Computed values

optB88-vdW//rev-vdW-DF2 predicts that CH3CH(CH3)CHC(CH3)CH3(a) → CH3C(CH3)CHC(CH3)CH3(a) + H(a) on the Ru(0001) facet (remark: not checked against measurements) has a reaction energy (each species adsorbed separately) of -0.48 eV.